First-principles data

Within GGA-PBEsol, a (110)-oriented film of FeNi (~9 Å slab cut parallel to {100} of the cubic parent structure, with Cu occupying the outermost Fe sites) is found to have a work function of 4.80 eV.